ThGa2 (I41/amd)
functional: GGA-PBEsol
bulk modulus: 106 GPa

Ba3H5I (Cmcm)
functional: r2SCAN+rVV10
bulk modulus: 31 GPa

Zr3C2N (P-3m1)
functional: LDA
bulk modulus: 259 GPa

Zr3Zn3O (Fd-3m)
functional: GGA-PBEsol
bulk modulus: 138 GPa

GaSiTe (R-3m)
functional: r²SCAN
bulk modulus: 25 GPa

Y11TaF36 (C2)
functional: r²SCAN
bulk modulus: 131 GPa

Rb2CaF4 (I4/mmm)
functional: r2SCAN+rVV10
bulk modulus: 44 GPa

CdNb15N16 (Fmm2)
functional: r²SCAN
bulk modulus: 318 GPa

Sc5Bi4Te (I4/m)
functional: GGA-PBEsol
bulk modulus: 66 GPa

BaAg2S2 (P-3m1)
functional: r2SCAN+rVV10
bulk modulus: 59 GPa

BaSrPrNbO6 (P21)
functional: r2SCAN+rVV10
bulk modulus: 136 GPa

Sr2PtCu (P21/m)
functional: r²SCAN
bulk modulus: 42 GPa